DFT results

At the MS0 level, a sheet of LaTe2S (space group Cmcm, #63) (1 monolayer) shows a density of states within about 0.2 eV of the Fermi level of 0.159 states/eV per atom.

At the optB88-vdW level, a neutral vacant lanthanum site in La3RhAg2In3 (space group P31m, #157) (27 atoms per supercell, pure elements as reference) (remark: doubtful: it includes the strain energy of another functional's geometry) shows a defect formation energy of 2.5 eV.

According to BLYP, Pd3Cu2In (space group C2/m, #12) has a density of states within about 0.4 eV of the Fermi level of 0.284 states/eV per atom.

According to mBEEF, the (001) surface of Pd2Au2Al (space group I4/mmm) (9.0 Å film) (remark: doubtful: it includes the strain energy of another functional's geometry) has a surface energy of 0.9 J/m².

At the r2SCAN-L level, Zr4Ti2NbN7 (space group R-3m, #166) shows a density of states within about 0.4 eV of the Fermi level of 0.405 states/eV per atom.

At the DFT-PBEsol level, W4Ir5Zn (space group P4/mmm, #123) shows a lowest optical phonon at the zone centre (negative if imaginary) of 50.34 cm⁻¹.

At the DFT-r2SCAN level, SrAg3Ga4 (space group P4/mmm, #123) shows a density of states within about 0.4 eV of the Fermi level of 0.378 states/eV per atom.

At the DFT-r2SCAN level, aluminum replacing silicon in Co7Si (space group Fm-3m, #225) (site fraction 1/4) shows a density of states within about 0.4 eV of the Fermi level of 0.716 states/eV per atom, a spin polarisation near the Fermi level of -53.03 %, a net spin moment of the cell of 45.89 μB and a largest spin moment on one atom of 1.880 μB.